Computed values

We ran one-shot HSE06 on r2SCAN+rVV10 orbitals and geometries on an isolated ZnO(0001) slab of 7 cation planes built from the P6_3mc wurtzite phase (2×2 cell, with 2 × (OH⁻ added on the positive face and H⁺ added on the negative face), doped with 1 Ga for Zn and 1 N for O per 36 Å² cell, dopants in the outermost cation layer at the polarization's negative face) (remark: not checked against measurements; sensitive to the arrangement of H; the k-mesh can miss a band edge) and found that its ionization potential E$_{vac}$ − E$_{VBM}$ at the positively polarized surface is 5.32 eV, its E$_{vac}$ − E$_{VBM}$ at the negative polar surface is 5.72 eV, its electron affinity of the positive polar surface is 2.68 eV, its electron affinity χ of the negatively poled surface is 3.08 eV and its calculated energy band gap (counting any surface states) is 2.64 eV.
When a Ga atom (bonded to 4 O; to 5 O without the defect; 3.89 Å from the defect) at an O vacancy (charge 0; the missing O was bonded to 2 Ga and 1 Zn; nearest metals Zn at 1.6 Å, Ga at 1.7 Å, Ga at 1.7 Å, Ga at 3.2 Å and Ga at 3.7 Å) in amorphous Ga-Zn oxide (Ga:Zn = 5:1) is calculated with LAK on r2SCAN geometries (remark: such values missed their lab check; a learned potential made the glass), the NQCC C_Q for Ga-71 is -20.9 MHz.
When an N atom (in a molecule with no bond to the surface; bonded to H and 2 Si) of intact adsorbed SiMe3(NHSiMe3) on Si$_3$N$_4$ (amorphous, 4.3 NH$_2$ + 4.3 NH per nm²) (surface coverage 0.86 nm⁻²) is calculated with HSE06 ΔSCF on r2SCAN+rVV10 geometries (remark: its lab check passed, but had no case like this; one small patch, and a learned potential made the glass; the surface is metastable, as it has a lower form), the N 1s binding energy (referenced to the vacuum level of the adsorbate-free surface, calibrated to one measured line) is 401.48 eV and the binding energy offset of the nitrogen 1s photoemission peak from the substrate's own peak is 0.40 eV.
When an isolated slab with 8 metal-atom layers built from bulk ferroelectric Pca21 ZrO$_2$ in the (101) orientation (polar axis along c, 3 O replaced by NH on each surface per 37 Å² cell) is calculated with r2SCAN+rVV10 (remark: not checked against measurements; it may have no barrier to the lower form; only metastable), the layer-resolved ECoN, cation layer 7 from the positive (P+) polar surface is 6.2 and the layer-resolved ECoN, cation layer 8 from the positive (P+) polar surface is 5.1.
We ran LAK on r2SCAN geometries on Cl-doped ZnTe (F-43m, 2.8×10²⁰ cm⁻³, 1.56% of Te sites substituted) (neutral dopant repeated periodically, cell clamped at the dopant-free r2SCAN+rVV10 lattice, SO coupling ignored) (remark: not checked against measurements) and found that its number of delocalised electrons contributed per dopant is 1.
When an O atom (bonded to 1 In, 2 Ga and 1 Zn; 3.95 Å from the defect) at interstitial H (charge -1; as a hydroxyl; nearest metals In at 2.6 Å, Ga at 2.8 Å, In at 2.9 Å, Ga at 3.0 Å and In at 3.1 Å) in amorphous 2:3:1 indium-gallium-zinc oxide is calculated with r2SCAN (remark: not checked against measurements; a learned potential made the glass; metals trap two of the electrons, and in HSE06 such forms are almost never as stable as charge +1; includes a lasting rearrangement of the glass; without the cell's charged background, about 0.2 eV higher per unit of positive charge; with the core hole its sign may differ), the initial-state O 1s core-level shift (CLS) from the mean O binding energy in the defect-free film is -0.01 eV and the change in the atom's initial-state O 1s binding energy on introducing the defect is -0.02 eV.
We ran r2SCAN+rVV10 on the reaction Si-O + H2S → Si-SH + H-O of one molecule with one Si-O bond in HfSiO$_4$ in non-crystalline form (at one 1.63 Å bond picked for a low transition state, with the attacked Si bonded to 4 O, and the leaving O to 1 Si and 1 Hf at an angle of 121° to the bond, before the molecule comes) (remark: a learned potential made the glass) and found that its Bader effective charge of the Si being attacked is 3.24 e and its Bader effective charge of the departing O atom is -1.44 e.
We ran PBEsol on r2SCAN geometries on $\mathrm{Bi_{Ru}}$ in Ru$_2$Al$_3$ (space group I4/mmm) (remark: not checked against measurements) and found that its heat of solution of bismuth (references: bulk Bi and bulk Ru) is 4.05 eV.
When a Si atom (bonded to 4 C at 1.84 to 1.88 Å; bonded to the added C; 5.8 Å into the 4H-SiC from the interface at the Si face (0001) of 4H-SiC) at interstitial C (charge +1; spin moment 1 μB; 6.8 Å into the 4H-SiC from the interface at the Si face (0001) of 4H-SiC) in a stack of 4H-SiC slab with SiO$_2$-covered polar surfaces is calculated with HSE06 ΔSCF (remark: atoms' shifts narrowly missed their lab check; one small model of the interface; the mean of any spin-split line; the frozen core made Si's shifts 12% too large in test molecules), the Si 2p chemical shift relative to the same atom in the absence of the defect is 0.53 eV.
We ran HSE06 (relaxed in HSE06) + transition-state theory with r2SCAN prefactors on interstitial H in amorphous In-Ga-Sn-O with an In:Ga:Sn atomic ratio of 4:1:1 (model 6 (155 atoms/cell)) (remark: a learned potential made the glass; the activation energy is too high, to judge by measurements on In-Ga-Zn oxides) and found that its diffusion activation energy of the defect (charge state +1, 100–400 °C) is 1.54 eV and its base-10 logarithm of the diffusivity prefactor D$_0$ in cm²/s in the +1 charge state, 100–400 °C is -0.7.
We ran RPBE-D3(0) on r2SCAN+rVV10 geometries on one B atom on a free-standing trigonal-prismatic (1H) MoS$_2$ monolayer with one upper-plane S atom exchanged for O (remark: r2SCAN+rVV10 missed the one such barrier measured; bonds of the sheet break open; partly strain, at r2SCAN+rVV10's lattice constant) and found that its energy at the translocation transition state referenced to the gas-phase atom is -1.48 eV and its energy at the highest point of the path through the sheet, relative to an adatom on the pristine sheet is 1.28 eV.
When the reaction NHN* → NH* + N* on Pt(111) is calculated with harmonic transition-state theory on rev-vdW-DF2 (remark: this method missed its lab check on barriers), the log10 of the rate constant of the forward reaction in s⁻¹ at 200 °C is -5.9, the log10 of the rate constant of the forward reaction in s⁻¹ at 300 °C is -2.7, the log10 of the rate constant of the forward reaction in s⁻¹ at 400 °C is -0.3 and the base-10 logarithm of the per-site reverse rate constant in s⁻¹ at 300 °C and unit coverages is -8.4.
We ran LAK on r2SCAN geometries on an O atom (bonded to 3 Ga; 3.68 Å from the defect) at an O vacancy (charge +2; the missing O was bonded to 3 Ga; nearest metals Ga at 1.7 Å, Ga at 2.3 Å, Ga at 2.3 Å, Ga at 3.4 Å and Ga at 3.6 Å) in amorphous 1:4:1 indium-gallium-zinc oxide (remark: such values missed their lab check; a learned potential made the glass) and found that its C_Q (e²qQ/h) of ¹⁷O is 3.39 MHz.
When a Zn atom (bonded to 4 O; 3.31 Å from the defect) at interstitial H (charge -1; as H on metal; nearest metals Zn at 1.7 Å, In at 1.9 Å, Zn at 2.2 Å, Zn at 3.3 Å and Zn at 3.3 Å) in amorphous 5:1:6 indium-gallium-zinc oxide is calculated with HSE06 on r2SCAN geometries (remark: such values missed their lab check; a learned potential made the glass; usually not the lowest form at this charge), the C_Q(⁶⁷Zn) is 29.3 MHz.
When the vapor-phase conversion of SiBr$_4$ and GeH$_3$ into SiBr$_3$ and GeH$_3$Br by an abstraction mechanism is calculated with PW6B95-D3(BJ)//ωB97X-D3(BJ) (remark: the same calculation in ωB97M-V missed its lab check on activation energies), the Δ‡H at 298 K (doublet PES, referenced to separated reactants) is 26.1 kJ/mol.
When a single Ti adatom on Ti(0001) under 1.5% of biaxial tension is calculated with transition-state theory on PBEsol (remark: not checked against measurements), the site-to-site jump frequency per path along the easiest direction at 25 °C is 3.2e+10 s⁻¹.
We ran G0W0@ωB97X-D3(BJ)//ωB97X-D3(BJ) on gaseous SO2F2 (name: sulfuryl fluoride) (remark: not checked against measurements) and found that its BE of occupied level 10 (levels counted from the highest, degeneracies grouped) is 21.9 eV, its BE of occupied level 11 (levels counted from the highest, degeneracies grouped) is 24.2 eV, its BE of occupied level 12 (levels counted from the highest, degeneracies grouped) is 33.9 eV, its BE of occupied level 13 (levels counted from the highest, degeneracies grouped) is 35.7 eV and its BE of occupied level 14 (levels counted from the highest, degeneracies grouped) is 40.3 eV.
When an O atom (bonded to 3 Ga; 3.72 Å from the defect) at an O vacancy (charge +2; the missing O was bonded to 3 Ga; nearest metals Ga at 1.9 Å, Ga at 1.9 Å, Ga at 2.0 Å, Ga at 3.1 Å and Ga at 3.2 Å) in am-Ga$_2$O$_3$ is calculated with r2SCAN (remark: such values missed their lab check; a learned potential made the glass), the C_Q (e²qQ/h) of ¹⁷O is 4.19 MHz and the η$_Q$ is 0.46.
We ran r2SCAN on an O atom (bonded to 1 In and 3 Zn; 2.96 Å from the defect) at an O vacancy holding one H (charge -1; as H on metal; the missing O was bonded to 3 In; nearest metals In at 1.7 Å, In at 1.8 Å, In at 2.2 Å, Zn at 3.1 Å and In at 3.2 Å) in am-InGaZnO$_4$ (remark: not checked against measurements; a learned potential made the glass; it may ionize in a larger cell; metals trap two of the electrons, and in HSE06 such forms are almost never as stable as charge +1; without the cell's charged background, about 0.2 eV higher per unit of positive charge; with the core hole its sign may differ) and found that its initial-state O 1s core-level shift (CLS) from the mean O binding energy in the defect-free film is 0.04 eV and its change in the atom's initial-state O 1s binding energy on introducing the defect is -0.16 eV.
When thermal ALD of Rh on Rh(211) from Rh(MeCp)(chd), then O2 (doses: 10 Pa for 2 s then 100 Pa for 10 s, with 5 s purges, chd: 1,3-cyclohexadiene) is calculated with a mean-field microkinetic model on RPBE//rev-vdW-DF2 (worse than guessing on published processes) (remark: this model missed its lab check; every site acts as a step edge in the model; the precursor already loosens a ligand as it lands; the model has no sink for the precursor's carbon, so any that stays limits growth; crowding rests on a rough rule; saturation is unsure, as dense layers rebuild the surface; etching; that may be false, as this functional puts deposition too far uphill; the outcome rests on a by-product's vapour pressure, which is very unsure; etching may be this functional's error), the net Rh GPC at 400 °C is -0.81 atoms/nm².
When monoclinic (P21/c) ZrO2 with Al on 12.5% of the cation sites and compensating vacancies on 3.12% of the O sites (clamped to the polar phase's (111) plane at +2% biaxial strain, in its own lowest orientation, one quasi-random Zr28Al4O62 cell) is calculated with PBEsol (remark: not checked against measurements), the short lattice constant of the pseudocubic cell is 4.917 Å, the intermediate pseudocubic lattice parameter is 5.121 Å and the largest pseudocubic lattice parameter is 5.322 Å.
We ran HSE06 on Si on Ga's site with added H near the interface of pseudomorphic Al0.25Ga0.75N on GaN(0001) (4.2 Å into the Al0.25Ga0.75N from interface 1, the Ga face, (0001), of GaN against Al0.25Ga0.75N) (remark: one site in one model; the passivant doesn't stay bonded at the defect; its depth differs with its charge; not checked against measurements) and found that its binding energy (positive if bound) relative to interstitial H 5.0 Å into the Al0.25Ga0.75N (Fermi level at the VBM of GaN) is -0.13 eV and its binding energy (positive if bound) relative to interstitial H 5.0 Å into the Al0.25Ga0.75N (Fermi level at mid-gap of GaN) is -0.13 eV.
When the aqueous cleavage of the Si-O bond of Si(OSiH3)F2-OSiH3 (a cluster model of SiO2) by H3PO4 (6 further explicit waters, etchant at 1 mol/L, associative path) is calculated with ωB97M-V/SMD//B3LYP-D4 (remark: this method missed its lab check), the free energy of activation ΔG$_{act}$ (25 °C, max. rise from reactants or any prior minimum) is 66.9 kJ/mol, the log10 of the pseudo-first-order Eyring rate constant per bond in s⁻¹ at 25 °C and 1 mol/L etchant is 1.1 and the common logarithm of the per-bond second-order rate constant k$_2$ in L mol⁻¹ s⁻¹ (Eyring theory, 25 °C, infinite dilution) is 1.1.
We ran ωB97M-V/SMD//B3LYP-D4 on the second intermediate in the aqueous cleavage of the Si-O bond of SiF3-OHf(OH)3 (a cluster model of a silicate of Hf) by HF2⁻ (3 further explicit waters, etchant at 1 mol/L, associative path; at this point: adduct) and found that its Wiberg bond index of the Si–O bond to the leaving group is 0.62, its charge of the central Si in Knizia's intrinsic atomic orbital scheme is 1.96 e and its leaving-oxygen IAO charge is -0.95 e.